DFT results

formula; space group; case; theory; computed largest energy gap near the Fermi level [eV]; computed HOMO-LUMO energy gap ΔE_HL [eV]
Sc3In2GaN6; P-3m1; -; PBEsol; 0.552; 0.552
Zn2HgS3; Pmm2; cadmium-on-mercury substitution, 25% Cd-doped; HSE12; 2.435; 2.435